Calculated properties

trigonal Li4 Mg2 S4 Sb2 Sr3 (P-3m1)
functional: HSE06
calculated least direct gap: 2.15 eV
calculated band gap with spin-orbit coupling: 1.58 eV

trigonal BaMg<sub>2</sub>Bi<sub>2</sub> intermetallic (P-3m1)
functional: r2SCANh
calculated least direct gap: 1.42 eV
calculated band gap with spin-orbit coupling: 0.81 eV
density: 5.87 g/cm³
energy above competing phases: -105 meV/atom
measured: density 5.95 g/cm³ (Al2CaSi2 type, X-ray density)

monoclinic Cu1 Li1 Mg1 S4 Sn1 (Pc)
functional: HSE06
calculated least direct gap: 2.24 eV
calculated band gap with spin-orbit coupling: 2.24 eV

In4Al2Si3O11 (P21212)
functional: HSE06
calculated least direct gap: 1.97 eV
calculated band gap with spin-orbit coupling: 1.93 eV
density: 3.80 g/cm³
energy above competing phases: 137 meV/atom